Calculated properties

MoP (molybdenum phosphide) (P-6m2), suspended (10-10)-oriented film, 0.84 nm in thickness,, 6-atomic-layer slab, asymmetric termination, ordered O adsorption on the P-terminated top side at a coverage of 9.7 × 10¹⁴ atoms/cm² by r2SCAN → height of O above the film's highest atom 1.17 Å, shortest distance from adsorbed O to P 1.54 Å